Simulation summary

Within r²SCAN, Cr₅Te₄Se₄ in C2/m is found to have a cell volume per atom of 22.9 Å3/atom.